{"formula": "amorphous indium gallium zinc oxide with an atomic ratio of In:Ga:Zn = 1:3:6", "case": "Ga atom (bonded to 4 O; 2.46 Å from the defect) at an O vacancy holding two H (charge +2; as one H on metal and a hydroxyl; the missing O was bonded to 1 Ga and 3 Zn; nearest metals Ga at 1.7 Å, Zn at 2.0 Å, Zn at 2.1 Å, Zn at 2.4 Å and Ga at 3.3 Å)", "xc": "LAK on r2SCAN geometries", "remark": "such values missed their lab check; a learned potential made the glass; includes a lasting rearrangement of the glass", "quadrupole coupling C_Q of ⁷¹Ga [MHz]": 19.5}
{"formula": "amorphous indium gallium zinc oxide with an atomic ratio of In:Ga:Zn = 2:3:1", "case": "Ga atom (bonded to 5 O; 2.35 Å from the defect) at interstitial H (charge -1; as a hydroxyl; nearest metals Ga at 2.3 Å, Ga at 2.4 Å, Ga at 2.5 Å, In at 2.5 Å and In at 2.8 Å)", "xc": "HSE06 on r2SCAN geometries", "remark": "such values missed their lab check; a learned potential made the glass; it may ionize in a larger cell; metals trap two of the electrons, and in HSE06 such forms are almost never as stable as charge +1; the sign means little, as η is near 1", "quadrupole coupling C_Q of ⁷¹Ga [MHz]": 9.2}